First-principles data

## MgLaSn (P4/nmm)
HISS results
calculated band-gap energy: 0.00 eV

## SrCo$_{2}$Ga$_{5}$(100) surface (Immm, no. 71), d$_{slab}$ = 4.0 Å
HSE results
density of states N(E) averaged over approximately E$_{F}$ ± 0.2 eV: 0.356 states/eV per atom

## La$_{7}$YCo$_{3}$ (P3, no. 143), neutral O interstitial defect (O$_{i}$), 33-atom simulation cell
GGA-PBEsol results
displacement d$_{max}$ of the most displaced host atom: 0.739 angstrom

## Ag$_{8}$Ga (I4/mmm, no. 139)
GGA-PBEsol results
lowest optical phonon frequency at Γ (imaginary shown as negative): 82.90 cm-1

## theta-Al$_{2}$Cu
PET-OMat-S (machine-learned potential) results
formation energy per atom: -0.14 eV atom⁻¹
observed: formation enthalpy -9.75 kcal/mol (298 K)

## LaNiCu$_{2}$(001) surface (P$\bar{1}$, no. 2), d$_{slab}$ = 12.0 Å
r²SCAN+rVV10 results
surface energy σ: 1.45 J m⁻²

## ilmenite-type ZnTiO3 (R-3), Re substituting for Zn, 1 in 8
r²SCAN results
calculated maximum bandgap in the neighbourhood of the Fermi energy: 1.769 eV
calculated HOMO-LUMO gap: 0.000 eV
observed: undoped ZnTiO3 (R-3): band gap 3.1 eV

## HfNi$_{7}$As$_{2}$(100) surface (I4/mmm, no. 139), d$_{slab}$ = 3.7 Å
HSE results
calculated band-gap energy: 0.00 eV

## YInO3 (Pnma), Ti substituting for In, 1 in 8
GGA-PBEsol results
total magnetic moment per cell: 0.926 μ_B
max. atomic spin moment m$_{s}$: 0.564 μ_B

## Rb$_{2}$CuCl$_{2}$Br$_{2}$(001) surface (Cmce, no. 64), d$_{slab}$ = 10.7 Å
HSE results
ionisation energy: 7.18 eV

## Sr$_{2}$CuO$_{2}$Cl (R$\bar{3}$m, no. 166), O-site F (FO), substituted fraction x = 1/8
GGA-PBEsol results
total magnetic moment per cell: 1 μ_B
max. atomic spin moment m$_{s}$: 0.199 μ_B

## BaCa$_{2}$LaNi (P4/mmm, no. 123)
HSE results
density of states N(E) averaged over approximately E$_{F}$ ± 0.4 eV: 0.709 states/eV per atom

## BaMg$_{2}$P$_{2}$O$_{8}$(10$\bar{1}$1) surface (P$\bar{3}$, no. 147), d$_{slab}$ = 8.0 Å
HSE results
ionisation energy: 7.32 eV

## YRh$_{4}$Ge$_{2}$(001) surface (P4$_{2}$/mnm, no. 136), d$_{slab}$ = 9.6 Å
HSE results
remark: doubtful: it includes the strain energy of another functional's geometry
surface energy σ: 2.09 J m⁻²

## MgY$_{5}$Sc$_{4}$ (P4/mmm, no. 123), neutral Mg self-interstitial (Mg$_{i}$), 40-atom cell, chemical potentials of the pure elements
MACE-MPA-0 (machine-learned potential) results
E$_{form}$: 1.66 eV

## Na$_{3}$Ba$_{3}$PBi$_{2}$ (P$\bar{6}$2m, no. 189)
HISS results
calculated lowest direct bandgap: 1.195 eV
harmonic mean of the directional hole effective masses: 0.260 m0